Calculated properties

formula  space group  system  functional  remark  result
hexagonal carborundum  No. 186  substitutional P on the Si site at the (5,3) triple Shockley stacking fault on the (0001) plane, 4H polytype, Zhdanov numbers counted towards the Si face, charge +1, relative to its cubic site in the bulk on the polar fault's lower-energy side  PBEsol on rescaled r2SCAN geometries (VASP)  not checked against measurements; uncertain by about 0.01 eV from the potential step across the fault  site energy at 0.9 Å from the fault center toward the anion face (cubic stacking) 0.162 eV; site energy at 1.6 Å from the fault center toward the cation face (hexagonal stacking) 0.235 eV; site energy at 3.5 Å from the fault center toward the anion face (cubic stacking) 0.096 eV
a 7-layer stack of WSe2 in AbA BcB CaC AbA BcB CaC AbA stacking  -  sites lettered from the bottom, anions in capitals  LDA  not checked against measurements  separation of the closest atomic planes of layers 1 and 2 (numbered bottom to top) 3.075 angstrom; separation of the closest atomic planes of layers 2 and 3 (numbered bottom to top) 3.086 angstrom; separation of the closest atomic planes of layers 3 and 4 (numbered bottom to top) 3.089 angstrom; separation of the closest atomic planes of layers 4 and 5 (numbered bottom to top) 3.089 angstrom; separation of the closest atomic planes of layers 5 and 6 (numbered bottom to top) 3.086 angstrom; separation of the closest atomic planes of layers 6 and 7 (numbered bottom to top) 3.076 angstrom
the gas-phase dissociative electron attachment e⁻ + nPrSH → nPr + SH⁻  -  parent molecule: 1-propanethiol  r2SCAN-D4//ωB97X-D3(BJ)  not checked against measurements  reaction threshold energy from thermochemistry at 0 K 0.69 eV
Si(100)-(2×1), with one NH2 and one H on each dimer, and every NH2 on the same side of the row  -  recoil ejection of SiH from the surface, kick along the outward normal to the group SiH as a whole, which has 3 Si-Si bonds to the surface and whose Si lies 2.28 Å below the highest atom, 1.18 nm² cell at 0 K  RPBE on r2SCAN geometries  the same calculation in r2SCAN missed its lab check on differences between elements' cohesive energies  unrelaxed binding energy of SiH (cost of removal as a neutral unit, all atoms fixed) 6.32 eV
bare Ru(0001)  -  F atom (bonded to 3 Ru of the surface; one of 2 alike) of the adsorbed product of the step WF5* → WF4* + F* (earlier: WF6 dissociates at its bond to F), coverage 0.99 per nm²  r2SCAN on r2SCAN+rVV10 geometries  the product may have lower forms  ground-state q_Bader(F) -0.65 e; Bader atomic charge q(F) in the core-hole final state, hole charge counted -0.05 e; core-hole-induced increase in the adsorbate's Bader electron count (overestimates CT) 0.46
an isolated pair of neutral He and Ar atoms  -  lowest electronic state found, the interaction energy over the bare nuclei's repulsion  scalar-relativistic r2SCAN  this method missed its lab check on noble gases' repulsion below 80 eV  screening function φ(0.25 Å) 0.300; screening function φ(0.3 Å) 0.255; screening function φ(0.35 Å) 0.214; screening function φ(0.4 Å) 0.179; screening function φ(0.45 Å) 0.149; screening function φ(0.5 Å) 0.125
gas-phase dissociative ionization e⁻ + SiMe3(NiPr2) → SiMe3 + NiPr2⁺ (rearranged) + 2 e⁻  -  -  B2GP-PLYP-D3(BJ)//ωB97X-D3(BJ)  not checked against measurements  reaction threshold energy from thermochemistry at 0 K 8.97 eV
gas-phase dissociative ionization e⁻ + dmae → (CH3)2NCH2CH2⁺ (rearranged) + O + 2 e⁻  -  parent molecule: 2-dimethylaminoethoxyl radical  PBE0-D3(BJ)//ωB97X-D3(BJ)  not checked against measurements  reaction threshold energy from thermochemistry at 0 K 8.81 eV
gaseous TiCl2(NEtMe)  -  name: dichloro(ethylmethylamido)titanium  binary-encounter-Bethe (BEB) theory on Hartree-Fock orbitals with an ωB97M-V threshold  not checked against measurements; Hartree-Fock's electronic state may differ from DFT's  electron-impact ionisation rate coefficient for Maxwellian electrons at kT = 2 eV 4.2e-16 m³/s; electron-impact ionisation rate coefficient for Maxwellian electrons at kT = 3 eV 3.4e-15 m³/s; electron-impact ionisation rate coefficient for Maxwellian electrons at kT = 5 eV 2.3e-14 m³/s; electron-impact ionisation rate coefficient for Maxwellian electrons at kT = 10 eV 1.3e-13 m³/s
P2 on Al-terminated Al3Ti(110)  -  -  rev-vdW-DF2  -  net Bader charge of the adsorbate -2.44 e; work function shift on adsorption at 1 adsorbate per 1.4 nm² 0.11 eV; maximum harmonic vibrational wavenumber of the adsorbate 391 cm^-1
monoclinic hafnium dioxide  No. 14  Cu_i, charge +2, spin 1/2, about Ci symmetry, nucleus: Hf with 7 O at 2.04 to 2.23 Å and 1 Cu at 2.55 Å, 2.55 Å from the atom with the most spin, mean of 2 alike  DD-PBE0 on HSE06 geometries  hardly checked against measurements for such a metal; the isotropic part lacks core polarization  ¹⁷⁷Hf Fermi contact hyperfine interaction -5.46 MHz; ¹⁷⁷Hf dipolar HFC A_dip (A∥ = A_iso + 2A_dip) -0.31 MHz
amorphous form of InGaZnO4  -  O atom (of a hydroxyl; neighbours In at 2.18 Å (which has 5 O), In at 2.23 Å (6 O), In at 2.52 Å (6 O); H at 0.970 Å; 0.97 Å from the defect) at interstitial H (charge +1; as a hydroxyl; nearest metals In at 2.6 Å, In at 2.6 Å, In at 2.8 Å, Ga at 3.3 Å and In at 3.3 Å), 1 eV broadening, energy scale calibrated to ZnO's measured peak  r2SCAN with a full core hole  such values missed their lab check; a learned potential made the glass  rising-edge energy at 0.25 Mb in the O K-edge absorption spectrum 533.36 eV; O K-edge XAS centroid (528–548 eV) 539.14 eV; O K-edge XAS peak position (1st of 3 peaks) 535.3 eV; E_peak (O K-edge XAS, 2nd of 3 peaks) 539.8 eV; oxygen K-edge NEXAFS peak position (3rd peak out of 3) 546.3 eV
charge-compensated Ga-doped tetragonal Hf0.5Zr0.5O2 (P42/nmc) with Ga on 18.8% of cation sites and vacancies on 4.69% of O sites  -  stress-free, one quasi-random Hf13Zr13Ga6O61 cell  GGA-PBEsol  not checked against measurements; the tetragonal cell is distorted, and is tetragonal only on average  short lattice constant of the pseudocubic cell 5.027 angstrom; intermediate-length cell edge in the pseudocubic setting 5.071 angstrom; longest pseudocubic lattice constant 5.163 angstrom
free-standing (111) slab of monoclinic (P21/c) Hf0.5Zr0.5O2 with 5 cation layers  -  Hf and Zr in alternate planes, with 1 × (3 O replaced by 2 N) on each face per 49 Å² cell  r2SCAN+rVV10  not checked against measurements  surface excess stress parallel to the cell edge of length 7.29 Å (positive values indicate tension) 5.10 N/m; surface stress perpendicular to the 7.29 Å cell edge (tensile positive) 0.93 N/m; magnitude of the surface stress fxy (x along the 7.29 Å cell edge) 0.30 N/m
OH-terminated α-Al2O3(0001) with 15.3 bridging OH nm⁻²  -  band of the C-C stretch of CH3 bonded to C (one mode per cell) at the reacting site after the step O-H* + Hf(MeCp)2Me(OMe) → O-Hf(MeCp)2(OMe)* + CH4, 1.4 nm² cell  r2SCAN+rVV10  the product may have lower forms  mean internuclear distance r of the bonds taking part in the stretch 1.497 angstrom; axial component of the bond's Cartesian interatomic force constant 21.7 eV/Å²; contrib. of named motion to band 21 %
Si–H bond scission by HF(aq) in the Si(GeH3)F2–H cluster model of SiGe  -  3 further explicit waters, etchant at 1 mol/L, associative path  r2SCAN-D4/SMD//B3LYP-D4  this method missed its lab check  Gibbs free energy barrier at 25 °C (largest rise from the reactants or any preceding minimum) 34.3 kJ/mol; base-10 logarithm of the per-bond Eyring rate in s⁻¹ at 25 °C and an etchant concentration of 1 mol L⁻¹ 6.8
V_Te in free-standing monolayer 2H-WTe2  -  -  HSE  such sites, shapes and spins missed their lab check  total magnetic moment (spin only) in charge state +2 0.0 Bohr magnetons; total magnetic moment (spin only) in charge state 0 0.0 Bohr magnetons; total magnetic moment (spin only) in charge state -1 1 Bohr magnetons
trigonal tungsten hemicarbide  No. 162  Si_W, rich limits set by the pure elements or spontaneous vacancies, ignoring other compounds  optB86b-vdW on r2SCAN geometries  not checked against measurements  heat of solution of bulk silicon at the W-rich limit 1.86 eV; heat of solution of bulk silicon at the C-rich limit 1.78 eV
amorphous In-Ga mixed oxide with a molar In-to-Ga ratio of 1:2  -  O atom (bonded to 1 In and 2 Ga at 1.81 to 2.05 Å), defect-free, quenched sample 1  r²SCAN  such values missed their lab check; a learned potential made the glass  oxygen-17 quadrupolar coupling C_Q 5.48 MHz; EFG tensor asymmetry 0.43
amorphous indium zinc oxide (In:Zn = 1:2) with self-trapped holes forming a peroxide defect of charge +2  -  on atoms within a few Å of an O site at the top of the valence band, originally bonded to Zn at 1.87 Å, Zn at 1.90 Å, Zn at 1.92 Å  DD-PBE0  a learned potential made the glass; not checked against measurements, and a related check on crystals missed; a single hole may be bound too weakly; one site in one model  effective Hubbard correlation energy U of the defect -0.76 eV
ZrO2 (polar orthorhombic Pca2₁) doped with Cd on 6.25% of the cation sublattice and charge-balanced by vacancies on 3.12% of O sites  -  stress-free, one quasi-random Zr30Cd2O62 cell  GGA-PBEsol  not checked against measurements  tr(ε∞)/3 5.45
clean Cu(111)  -  inhibitor layer of acetic acid (bound by AcOH → C2H3O2* + ½ H2), 1.48 nm² cell  RPBE//r2SCAN+rVV10  r2SCAN+rVV10 missed its lab check on layers' densities and losses  ΔE_rxn per added molecule, 4.7 → 5.4 nm⁻² 0.40 eV; ΔE_rxn per added molecule, 5.4 → 6.1 nm⁻² 0.88 eV; ΔE_rxn per added molecule, 6.1 → 6.7 nm⁻² 1.53 eV; ΔE_rxn per added molecule, 6.7 → 7.4 nm⁻² 3.02 eV
gaseous (CH2SiH2)3  -  name: 1,3,5-trisilacyclohexane  ωB97X-D3(BJ)  -  zero-point energy 3.675 eV
bare Cu(111) versus amorphous HfO2 with 6.7 OH per nm²  -  initial uptake of HfI4 after the inhibitor 3-hexyne (100 Pa; a full layer wherever it stays), precursor at 10 Pa  transition-state theory on rev-vdW-DF2//r2SCAN+rVV10 (no better than guessing on published processes)  this method missed its lab check on sticking probabilities; first steps on ideal surfaces, not a film's selectivity; one patch of a glass that a learned potential made; this approach missed its lab check on selectivity; uptake on Cu(111) is rough; uptake on HfO2 may be too high  log10 of the ratio of the uptake rate on Cu(111) to that on HfO2 at 150 °C 0.0; log10 of the ratio of the uptake rate on Cu(111) to that on HfO2 at 350 °C -0.9